DFT results

V2N [#162], Rh_i diffusion / optB86b-vdW on r2SCAN geometries (remark: not checked against measurements) / in-plane migration barrier, (001) plane: 1.98 eV / 3D migration barrier: 2.90 eV / solution energy at the highest saddle point, relative to bulk Rh: 6.27 eV